Computed values

DD-PBE0 predicts that F (space group I4/m) has a calculated electronic band gap of 13.13 eV.
HSE12s+SOC gives ZrCu<sub>3</sub>S<sub>4</sub> (space group P-43m) a calculated electronic band gap of 0.00 eV.
HSE gives K<sub>2</sub>HfWO<sub>6</sub> (space group Fm-3m) a calculated electronic band gap of 3.39 eV.
r²SCAN+D4 predicts that ZnSiN<sub>2</sub> (space group R3m) (under an applied pressure of 5 GPa) has a calculated electronic band gap of 1.32 eV.